amorphous In-Ga-O with In:Ga = 1:5, O atom (neighbours Ga at 1.80 Å (which has 4 O), Ga at 1.85 Å (5 O), Ga at 1.93 Å (5 O)), quenched structure 1, no defects, broadening of 1 eV, energy axis shifted so the ZnO peak matches experiment / LAK with a full core hole on r²SCAN geometries (remark: such values missed their lab check; a learned potential made the glass) / E_onset (O K-edge, σ = 0.25 Mb): 533.07 eV / O K-edge XAS centroid (528–548 eV): 539.29 eV / O K-edge XANES peak energy (peak 1 of 3): 534.9 eV / O K-edge absorption peak energy (2nd of 3 peaks): 537.2 eV / position of the 3rd of 3 oxygen K-edge X-ray absorption peaks: 538.4 eV
amorphous phase of In-Ga-Zn-O with 5:1:3 cation stoichiometry, Zn atom (with a share of the trapped electrons; neighbours O at 2.01, 2.03 and 2.04 Å; nearest metal Zn at 2.66 Å; 1.55 Å from the defect) at an O vacancy (charge 0; the missing O was bonded to 2 In and 2 Zn; nearest metals Zn at 1.6 Å, Zn at 1.7 Å, In at 2.0 Å, In at 2.3 Å and Ga at 3.3 Å) / LAK on r²SCAN geometries (remark: such values missed their lab check; a learned potential made the glass; the structure isn't a minimum in HSE06; the sign means little, as η is near 1) / ⁶⁷Zn NQCC (C_Q): -11.4 MHz / EFG asymmetry parameter η: 0.86
H at an interstitial site in amorphous In-Zn oxide (In:Zn = 1:2 at. ratio), simulation cell of 156 atoms, sample ID 3 / HSE06 (relaxed in HSE06) (remark: a learned potential made the glass; the activation energy is too high, to judge by measurements) / percolation barrier for migration, referenced to the deepest site, charge +1: 1.30 eV
GaAlSb2 (space group P-4m2), point defect Ba_Ga, chemically ordered alloy / DD-RSH-CAM (remark: spin-orbit coupling matters here, and is left out; may be too deep; this method missed its lab check) / trap level Et − Ev (-/0): 0.37 eV / trap depth Ec − Et (-/0): 0.79 eV